Calculated properties

Crystal  Symmetry  Theory  Elastic constant (C46) [GPa]
As4Cr3Ni  #10  DFT-r2SCAN  -0.7